Computed values

Q: What does r²SCAN+U give for the (011) surface of farringtonite-type Co3(PO4)2 (outermost layer O (out of PO), subsurface Co, O, P (out of PO) and O, from the bulk band edges)?
A: The ionization energy is 7.24 eV.